DFT results

Q: What does DFT (r2SCAN) give for TaNbFe<sub>2</sub>B<sub>2</sub> [#38]?
A: The magnetisation is 0.73 T and the spin polarisation at Fermi level is -16 %.

Task: estimate the r²SCAN+U result for tetragonal Sr<sub>8</sub>Fe<sub>8</sub>O<sub>23</sub>.
Answer: magnetisation 0.66 T and spin polarisation at Fermi level 100 %

Q: What does DFT (r2SCAN) give for Cu3Cr4Te8 [Imm2]?
A: The magnetisation is 0.36 T and the spin polarisation at Fermi level is 37 %.

Q: What does r²SCAN+U give for ZnCrO<sub>3</sub> [#15]?
A: The magnetisation is 0.44 T.

Q: What does r²SCAN+rVV10 give for Na<sub>2</sub>CeYSe<sub>4</sub> [#10]?
A: The magnetisation is 0.055 T.

Q: What does r²SCAN+U give for RbKPuF<sub>6</sub> [#163]?
A: The magnetisation is 0.24 T.

Q: What does DFT (r2SCAN) give for Ti<sub>5</sub>NbCo<sub>4</sub> [#123]?
A: The magnetisation is 0.29 T and the spin polarisation at Fermi level is 30 %.

Q: What does DFT (r2SCAN) give for CrMn<sub>2</sub>Fe<sub>5</sub> [#139]?
A: The magnetisation is 1.91 T and the spin polarisation at Fermi level is -49 %.

Task: estimate the r²SCAN+rVV10 result for CsPuGeS<sub>4</sub> [#2].
Answer: magnetisation 0.30 T

Q: What does r²SCAN+U give for schneiderhöhnite (Fe<sub>4</sub>As<sub>5</sub>O<sub>13</sub>)?
A: The magnetisation is 0.15 T.

Task: estimate the DFT (r2SCAN) result for Sc<sub>5</sub>Fe<sub>2</sub>Cu [#140].
Answer: magnetisation 0.11 T and spin polarisation at Fermi level 0.0 %

Task: estimate the r²SCAN+rVV10 result for C8H5CuN7O2 [P-1].
Answer: magnetisation 0.047 T

Task: estimate the r²SCAN+U result for K<sub>3</sub>Sr<sub>2</sub>WO<sub>6</sub> [#2].
Answer: magnetisation 0.060 T

Q: What does r²SCAN+U+rVV10 give for K<sub>3</sub>Cu<sub>2</sub>NiBr<sub>9</sub> [#164]?
A: The magnetisation is 0.002 T and the spin polarisation at Fermi level is 30 %.

Task: estimate the r²SCAN+rVV10 result for Y<sub>4</sub>SnSb<sub>2</sub> [#122].
Answer: magnetisation 0.12 T and spin polarisation at Fermi level 72 %

Q: What does DFT (r2SCAN) give for LiEu2Fe2N3 [C2/c]?
A: The magnetisation is 1.43 T and the spin polarisation at Fermi level is 100 %.

Q: What does DFT (r2SCAN) give for CaLa<sub>6</sub>Mg<sub>2</sub> [#12]?
A: The magnetisation is 0.013 T and the spin polarisation at Fermi level is 4 %.

Q: What does r²SCAN+rVV10 give for Na<sub>3</sub>YPu<sub>2</sub>Se<sub>6</sub> [#12]?
A: The magnetisation is 0.37 T.

Task: estimate the DFT (r2SCAN) result for V2Co3Ga2 [R-3m].
Answer: magnetisation 0.22 T and spin polarisation at Fermi level 33 %

Q: What does DFT (r2SCAN) give for Y<sub>4</sub>CoRh<sub>3</sub> [#123]?
A: The magnetisation is 0.040 T and the spin polarisation at Fermi level is 21 %.

Task: estimate the DFT (r2SCAN) result for Sc2PdSi2 [C2/m].
Answer: magnetisation 0.072 T and spin polarisation at Fermi level 24 %

Task: estimate the DFT (r2SCAN) result for Rb<sub>2</sub>IrNb<sub>3</sub>O<sub>12</sub> [#166].
Answer: magnetisation 0.083 T and spin polarisation at Fermi level 100 %

Q: What does r²SCAN+rVV10 give for Y<sub>6</sub>BeBr<sub>10</sub> [#2]?
A: The magnetisation is 0.019 T and the spin polarisation at Fermi level is 11 %.

Task: estimate the r²SCAN+U result for KMnSn<sub>3</sub>O<sub>8</sub> [#8].
Answer: magnetisation 0.27 T

Q: What does DFT (r2SCAN) give for FeCo3Ir4 [I4/mmm]?
A: The magnetisation is 0.001 T and the spin polarisation at Fermi level is 1 %.

Q: What does DFT (r2SCAN) give for NaCuZnF6 [P-31c, no. 163]?
A: The magnetisation is 0.21 T.

Q: What does DFT (r2SCAN) give for Sr3SbO6 [R-3]?
A: The magnetisation is 0.075 T and the spin polarisation at Fermi level is -100 %.

Q: What does DFT (r2SCAN) give for Mn<sub>2</sub>Ni<sub>5</sub>Si [#55]?
A: The magnetisation is 1.30 T and the spin polarisation at Fermi level is 16 %.

Q: What does r²SCAN+U give for K<sub>2</sub>CrH<sub>2</sub>F<sub>8</sub> [#14]?
A: The magnetisation is 0.13 T.

Q: What does DFT (r2SCAN) give for Fe<sub>2</sub>NiPd<sub>6</sub> [#69]?
A: The magnetisation is 0.87 T and the spin polarisation at Fermi level is -53 %.

Task: estimate the DFT (r2SCAN) result for Fe<sub>5</sub>Ni<sub>7</sub> [#12].
Answer: magnetisation 1.68 T and spin polarisation at Fermi level -57 %

Task: estimate the DFT (r2SCAN) result for BiMn<sub>2</sub>Se<sub>4</sub> [#63].
Answer: magnetisation 0.66 T and spin polarisation at Fermi level 100 %